First-principles data

When the (110) Rb₂PdF₃Br surface (Amm2, no. 38) (3.6 Å slab) is calculated with PBEsol (remark: doubtful: the cells may differ in a second way, such as a distortion that only some of them made, so their differences needn't come from the stated change), the ionization potential (IP) is 5.1 eV.

We ran r²SCAN+rVV10 on MoOI₄ (I4/m, no. 87) and found that its enthalpy of formation is -0.9 eV atom⁻¹.

We ran HSEsol on MnHgTe₂ (R3̄m, no. 166) and found that its calculated energy gap is 0.0 eV.

When potassium niobate (P4mm, no. 99) is calculated with HSE06, the calculated largest gap near EF is 2.955 eV and the calculated energy gap between occupied and unoccupied states is 2.955 eV.

When Pd₆Au₄MgAl (Amm2, no. 38) is calculated with r²SCAN, the mean interatomic distance between magnesium and its 12 nearest neighbouring atoms is 2.784 angstrom.

In experiments on WB (I41/amd), the formation enthalpy is -17 kcal/mol (298 K). When β-tungsten monoboride is calculated with r²SCAN+rVV10, the enthalpy of formation is -0.4 eV atom⁻¹.

When Ga₅Al₇ (C2/m, no. 12) is calculated with MACE-MPA-0 (machine-learned potential), the lowest zone-center optical phonon frequency (negative if imaginary) is 30.75 cm-1.

When the (100) MgSc₂Au₂ surface (P4/mbm, no. 127) (7.6 Å slab) is calculated with BLYP, the work function Φ is 2.8 eV.